DFT results

compound	case	functional	remark	mean adsorption energy per O atom, O taken from gaseous H2O minus H2, negative if exothermic [eV]
layer of atomic O on the Si/Ti-terminated C54-TiSi2(131) surface	axes a < b < c, 9.5 O atoms/nm²	BEEF-vdW on rescaled rev-vdW-DF2 geometries	the same calculation in rev-vdW-DF2 missed its lab check on pure metals	-1.45
layer of O atoms adsorbed on the (010) surface of NiSi terminated by Ni and Si	b shortest, c longest axis, O at 10.4 atoms/nm²	rev-vdW-DF2	this method missed its lab check on pure metals	-1.18
a layer of atomic O on the Pt(111) surface	10.6 O atoms/nm²	r2SCAN+rVV10 on rescaled rev-vdW-DF2 geometries	the same calculation in rev-vdW-DF2 missed its lab check on pure metals; the layer reconstructs the surface, and other reconstructions may be lower	1.51